DFT results

We ran LDA on a (001) slab of Mo4AlS8 in I-4m2, no. 119 (4.8 Å film) and found that its density of states within about 0.2 eV of the Fermi level is 0.409 states/eV per atom and its largest spin moment on one atom is 0.000 μB.

When Ca incorporated on the Ba sublattice (14-fold site) in Ba3Ag2 in R-3, no. 148 (1 in 18) is calculated with GGA-PBEsol, the density of states within about 0.4 eV of the Fermi level is 0.955 states/eV per atom.

When the (11-20) surface of CsPbTlCl6 in P312 (14.4 Å film) is calculated with GGA-PBEsol, the surface energy is 0.10 J/m2.

When Be2Si2SbAs3 in C2, no. 5 is calculated with GW (G₀W₀@r2SCAN), the onset of strong absorption (10 per μm) is 2.922 eV, the reflectance at 589 nm is 31.23 %, the refractive index at 589 nm is 3.534, the extinction coefficient at 589 nm is 0.017, the refractive index at 193 nm is 1.842 and the extinction coefficient at 193 nm is 2.980.

We ran vdW-DF-cx on the (11-20) surface of SrCoGe2 in R-3m (8.0 Å film) and found that its work function is 3.22 eV.

We ran OFR2 on Ti3Te in P1 and found that its density of states within about 0.4 eV of the Fermi level is 0.878 states/eV per atom.

We ran HSE on ordered In0.625Ga0.375As in R3, no. 146 and found that its theoretical gap between filled and empty levels is 0.048 eV.

When a neutral missing Ti atom in Ti2V8GeSi5 in P1, no. 1 (32-atom cell, from the pure elements) is calculated with HSE (remark: doubtful: it includes the strain energy of another functional's geometry), the defect formation energy is 1.38 eV.